Calculated properties

GGA-PBEsol gives hexagonal strontium gallium nitride (Sr₆GaN₅) (space group P6₃/mcm) (+3% biaxial strain in the (0001) plane, other dimensions held) an orientationally averaged effective hole mass (harmonic average) of 2.480 m0, a strain energy per atom of 18.32 meV atom⁻¹ and an avg. in-plane stress (+ = tension) of 4.588 GPa.
GGA-PBE predicts that a 2D form of CoCrS₂Br₂ has a density of states N(E) averaged over approximately EF ± 0.2 eV of 0.191 states/eV per atom, a spin polarisation of the electronic states near the Fermi level of 28.87 % and a maximum local spin moment of 2.578 Bohr magnetons.
GGA-PBE predicts that tetragonal intermetallic ErMn₄Sn₂ (space group I4/mcm) has a volume per atom of 17.4 Å³/atom.
PW91 predicts that orthorhombic ordered In₀.₅Al₀.₅P₀.₇₅Sb₀.₂₅ (space group Cmm2) (P2 order) (remark: doubtful: it includes the strain energy of another functional's geometry) has a ΔE relative to the Cmm2 configuration of -0.035 meV atom⁻¹.
EAM (force field) predicts that cubic intermetallic AgPb (space group Pm-3m) (remark: without LO-TO splitting) has a highest Γ-point phonon frequency of 105 1/cm.
RPBE gives tetragonal platinum nickel germanide (PtNi₃Ge₄) (space group P4/mmm) (at 5 GPa) a volume per atom of 13.9 Å³/atom.
DFT-LDA predicts that tetragonal ordered AlP₀.₅As₀.₅ (space group P-4m2) (on the lattice of Ga2PAs) has a mean nearest-neighbour (NN) spacing of 2.366 angstrom and an Al-site bond length averaged over the 4 nearest neighbours of 2.379 angstrom.
Measurements on Co2Ge (P63/mmc) find a = 3.92, c = 5 Å (NiAs type) and a density of 8.91 g/cm³ (hexagonal). GGA-PBEsol gives hexagonal Co₂Ge (space group P6₃/mmc) a lattice constant a of 3.948 angstrom, a length of lattice vector c of 4.931 angstrom, a ρ_calc of 9.506 g cm⁻³ and a mean nearest-neighbour (NN) spacing of 2.341 angstrom.